Computed values

La$_3$FeO$_7$ (Cmcm, No. 63), (101) surface plane, top layer a half layer of O, then O and O, from the bulk band edges by DFT-HSE06 -> CBM depth below vacuum 5.6 eV
Sr$_2$Zr$_7$O$_{16}$ (R-3, No. 148), (01-12) surface plane, top layer O, then O, O, Zr and Sr, from the bulk band edges by DFT-HSE06 -> CBM depth below vacuum 2.3 eV